DFT results

FeCu3C6N6 [P-31m], -1.5% biaxial strain in the (11-20) plane | DFT-r2SCAN | average in-plane stress (σxx + σyy)/2 (tensile > 0): -0.281 GPa
Sb2InSn [P4/mmm, No. 123], (001) in-plane biaxial strain of -1% | DFT-r2SCAN | average in-plane stress (σxx + σyy)/2 (tensile > 0): -1.576 GPa
HgGeSe [Pmn2_1, No. 31], (001) in-plane biaxial strain of +1.2% | DFT (LDA) | average in-plane stress (σxx + σyy)/2 (tensile > 0): 0.965 GPa
BaNiO3 (barium nickelate) [P6_3mc, No. 186], (0001) in-plane biaxial strain of +2.25% | DFT-PBEsol | average in-plane stress (σxx + σyy)/2 (tensile > 0): 4.334 GPa
epsilon-Ag3Sn [Pmmn, No. 59], (100) in-plane biaxial strain of +2% | DFT-HSE06 | average in-plane stress (σxx + σyy)/2 (tensile > 0): 2.236 GPa
CoRu2Sb [Fm-3m, No. 225], under biaxial strain of +3% in the (111) plane, other dimensions fixed | r²SCAN+rVV10 | average in-plane stress (σxx + σyy)/2 (tensile > 0): 13.63 GPa
CTe2 [Pbcn], +2.4% biaxial strain in the (001) plane | PBEsol+D3(BJ) (remark: doubtful: it relaxed to a cell whose proportions differ from the given one's by over 8%) | average in-plane stress (σxx + σyy)/2 (tensile > 0): 0.586 GPa
Nb2V3Fe [R-3m], +1.6% biaxial strain in the (0001) plane, other dimensions held | DFT-r2SCAN | average in-plane stress (σxx + σyy)/2 (tensile > 0): 6.762 GPa